First-principles data

intermetallic PuPd [#62] | DFT-r2SCAN | E$_{f}$: -0.6 eV per atom
CuMn$_{2}$V$_{3}$(PO$_{4}$)$_{6}$ [#1] | r2SCAN+U shifted to the HSE06 gap | refractive index n (λ → ∞): 1.88 | optical dielectric constant: 3.53 | index of refraction at 589 nm: 1.98 | long-wavelength birefringence: 0.052 | birefringence value (Δn) at λ = 589 nm: 0.100 | direct absorption onset at α = 1 μm⁻¹: 2.39 eV